DFT results

optB88-vdW run on Al3Nb2Hf4C3 (No. 15), neutral Hf vacancy (VHf) (site 1 of 2), supercell of 24 atoms finished: DOS within ~0.4 eV of E_F = 0.453 states/eV per atom
r²SCAN+rVV10 run on CuNi4La (No. 187), Mn replacing Cu (MnCu), on 1 of 6 sublattice sites finished: DOS within ~0.4 eV of E_F = 0.765 states/eV per atom, spin polarization near the Fermi level = -41.22 %, total spin moment per cell = 10.22 μB, maximum atom-resolved spin moment = 3.697 μB